crystal  functional  remark  distance to the nearest Cu atom (at its lowest site) [Å]  height above the clean surface's outermost atom (at its lowest site) [Å]  Bader charge (at its lowest site) [e]  magnitude of its Hirshfeld spin moment (at its lowest site) [μB]
single Mo adatom on the Cu(111) surface whose outermost layer is one-quarter Pd  r2SCAN+rVV10  the added element's arrangement is assumed  2.54  1.96  0.46  4.23